Crystal  Symmetry  System  Theory  Conduction band minimum below the vacuum level [eV]
InTe  P-6m2  sheet, 1 layer  PBE+D3(BJ)  3.80